First-principles data

r2SCAN+rVV10 predicts that Na₂RbTe₂ in P2₁/m has an average Bader volume of Rb of 33.2 Å^3, an average Bader volume of Na of 11.1 Å^3 and an average Bader volume of Te of 62.0 Å^3.